Calculated properties

| Compound | Space group | Case | Functional | Remark | Result |
|---|---|---|---|---|---|
| CaNi$_{2}$Zn$_{3}$ | P6/mmm, #191 | crystal structure from r2SCAN | LAK + Boltzmann transport with a constant mean free path | the same calculation in r2SCAN missed its lab check; may not be converged; so anisotropic that a polycrystal's value can lie far from the mean | apparent carrier density from the size of the mean Hall coefficient at 295 K 3.20 ×10²² cm⁻³; Hall mobility at 295 K per nm of mean free path 1.46 cm²/(V s) |
| aqueous oxidation of the Si-H bond of Si(OH)-H on an edge of a ten-atom cage cut from silicon and capped with H, as on a (100) face (a cluster model of silicon) by HO2⁻ | - | with 3 extra water molecules treated explicitly, 1 mol L⁻¹ etchant, oxidation via a multistep mechanism | ωB97M-V/SMD//B3LYP-D4 | this method missed its lab check; the change with temperature is unreliable; probably too high, as this functional overestimates saddles with a long O-O bond | Gibbs energy barrier at 80 °C (largest rise from the reactants or any minimum reached first) 61.6 kJ/mol; log10 of the Eyring rate per bond in s⁻¹ (80 °C, 1 mol/L of etchant) 3.8 |
| amorphous InGaZnO$_{4}$ surface with an OH density of 6.9 nm⁻² | - | reaction O-H* + Ta(NtBu)(NEt2)3 → O-Ta(NtBu)(NEt2)2* + HNEt2 (first ligand exchange), slab model with a 1.16 nm² lateral cell | RPBE//r2SCAN+rVV10 | r2SCAN+rVV10 missed its lab check on barriers; crowded by its periodic images; includes a rearrangement after desorption; one patch of a glass that a learned potential made | overall barrier (largest rise from any state to a later one, desorption included) 1.97 eV |
| an extra O atom in amorphous Ta75Si25 | - | in one cell, at the most stable site, with nearby atoms Ta 2.11, Ta 2.11, Ta 2.14, Ta 2.16, Ta 2.16 Å away, without zero-point energy | DFT (r2SCAN) | not checked against measurements; the glass itself settled at a site, which makes this unsure; a learned potential made the glass | solution energy at the most stable site (per atom, from triplet O2 gas) -4.03 eV |
| SiHI on the Ru/Si-terminated CsCl-type RuSi(110) surface | - | - | RPBE//rev-vdW-DF2 | the same calculation in rev-vdW-DF2 missed its lab check | formation energy (against SiH4(g), HI(g) and H2(g)) -1.15 eV |
| bare GaAs(110) | - | C atom (in C2H5; bonded to 2 H and C, and to Ga of the surface) of reacted ZnEt2 (split into C2H5Zn (on As) and C2H5 (on Ga)), coverage 0.74 per nm² | PBEsol ΔSCF on r2SCAN+rVV10 geometries | its lab check passed, but had no case like this; other products may be lower | core-level C 1s binding energy (from the vacuum level of the adsorbate-free surface, calibrated to one measured line) 288.23 eV |
| vapor-phase conversion of CuI and SiH$_{2}$Cl$_{2}$ into CuCl and SiH$_{2}$ClI by exchange of ligands | - | - | ωB97X-D3(BJ) | - | activation entropy at 298 K and 1 bar (from separated reactants, singlet path) -147.0 J/(mol K); zero-point contribution to the activation enthalpy (from separated reactants, singlet path) 1.3 kJ/mol |
| layered hexagonal Al$_{0.75}$Sc$_{0.25}$N, held flat, with Ge substituted on 18.8% of cation sites and 6.25% of cation sites left vacant for charge compensation | - | fully relaxed, single Al$_{24}$Sc$_{12}$Ge$_{9}$N$_{48}$ SQS | r2SCAN+rVV10 | the same calculation in HSE06 missed its lab check | calculated band gap (counting any defect levels) 2.42 eV |